First-principles data

hydroxylated monoclinic ZrO2 (001) facet with 7.5 μ-OH groups per nm², surface Zr atom (bonded to 6 O, and to Cl of the adsorbate; 1.1 Å below the adsorbate-free surface's top heavy atom) beside the adsorbed product of the step O-H* + HfCl4 → O-HfCl3* + HCl, adsorption density 0.93 nm⁻²
functional: HSE06 ΔSCF on r2SCAN+rVV10 geometries
remark: its lab check passed, but had no case like this; its calibration, in a metal, may not carry over; the product may have lower forms; less sure for a transition metal in a compound
core-level Zr 3d5/2 binding energy (from the vacuum level of the adsorbate-free surface, calibrated to one measured line): 186.62 eV